[r2SCAN] Si-centred dangling bond with mixed Si₂O back-bonding near SiO2 on Si-strained Si0.75Ge0.25(001), 0.7 Å into the Si0.75Ge0.25 from interface 2, total charge -1, reaction: Si-H → H in one of that atom's back bonds (remark: one path at one site in one model; a carrier stays in the bands, so the reacting atoms have another charge; only H's modes are counted, with one too many at the saddle; the same calculation in HSE06 missed its lab check): ZPE correction to Ea,fwd with ordinary hydrogen (protium) = -0.046 eV, zero-point energy of the transition state minus that of the reactant state, with deuterium = -0.033 eV, ZPE correction to the reverse activation energy (H) = -0.010 eV, ΔE_ZPE,rev (D) = -0.007 eV, ZPE correction to the reaction energy (H) = -0.036 eV, ΔZPE of reaction for D = -0.026 eV
[r2SCAN] O dangling bond (backed by one Si) near the interface of SiO2 on the polar faces of 4H-SiC, 3.3 Å into the amorphous SiO2 from interface 1, the Si face, (0001), of 4H-SiC against SiO2, total charge 0, reaction: O-H → bare O + H in a nearby bond (remark: one path at one site in one model; the bonds that change differ from those named; only H's modes are counted; not checked against measurements): ZPE correction to Ea,fwd with ordinary hydrogen (protium) = -0.157 eV, zero-point energy of the transition state minus that of the reactant state, with deuterium = -0.111 eV, ZPE correction to the reverse activation energy (H) = -0.147 eV, ΔE_ZPE,rev (D) = -0.104 eV, ZPE correction to the reaction energy (H) = -0.010 eV, ΔZPE of reaction for D = -0.007 eV